First-principles data

4H-SiC(11-20) surface covered with nitrided SiO2, C dangling bond (backed by three Si) (charge -1; 0.7 Å into the 4H-SiC from the interface; nearest its centre are C at 0.0 Å, Si at 1.8 Å and Si at 1.8 Å) in a stack by PBEsol on HSE06 geometries (remark: atoms' shifts narrowly missed their lab check; one small model of the interface) => initial-state C 1s binding-energy shift caused by the defect (one atom 3.0 Å from the defect's centre, the higher in value of 2 sorts there) -0.56 eV, initial-state C 1s binding-energy shift caused by the defect (one atom 3.1 Å from the defect's centre) -0.56 eV, initial-state N 1s binding-energy shift caused by the defect (one atom 3.1 Å from the defect's centre) -0.59 eV, initial-state Si 2p binding-energy shift caused by the defect (one atom 3.2 Å from the defect's centre) -0.56 eV, initial-state O 1s binding-energy shift caused by the defect (mean over 2 atoms 3.3 Å from the defect's centre) -0.65 eV, initial-state O 1s binding-energy shift caused by the defect (one atom 3.5 Å from the defect's centre) -0.56 eV